DFT results

TaW6 (space group I4/mmm); PBEsol; electronic density of states near the Fermi level (within about 0.2 eV): 0.349 states/eV per atom
Ba2Au6Ge3 (space group P-62m), (10-10)-oriented surface, 20.5 Å film; HSE06; electronic density of states near the Fermi level (within about 0.2 eV): 0.342 states/eV per atom
Sr2PdAg (space group P2_1/m), (010)-oriented surface, 4.6 Å film; TASK (remark: doubtful); electronic density of states near the Fermi level (within about 0.2 eV): 0.605 states/eV per atom
TaMoSi (space group Ima2); r2SCAN; electronic density of states near the Fermi level (within about 0.2 eV): 0.710 states/eV per atom
IrCo4Al5 (space group Cmmm); HSE06; electronic density of states near the Fermi level (within about 0.2 eV): 0.220 states/eV per atom
RhPdNiAl (space group F-43m), (110)-oriented surface, 8.4 Å film; HSE12s; electronic density of states near the Fermi level (within about 0.2 eV): 0.349 states/eV per atom; DOS spin polarization near EF: -2.77 %; highest spin magnetic moment among all atomic sites: 1.598 μB
SrAg2GeSi (space group I4mm), (100)-oriented surface, 8.7 Å film; HISS; electronic density of states near the Fermi level (within about 0.2 eV): 0.229 states/eV per atom
TiMo2 (space group I4/mmm), (110) surface, 4.4 Å film; r2SCAN; electronic density of states near the Fermi level (within about 0.2 eV): 1.494 states/eV per atom